Calculated properties

hybrid DFT (HSE06) run on Bi₂O₃ in P4̄2₁c, ε_biax = +1% in the (001) plane finished: calculated smallest valence-to-conduction band gap at the same k-point = 2.660 eV; vs observed: unstrained Bi2O3 (β, tetragonal, P-421c): band gap = 2.58 eV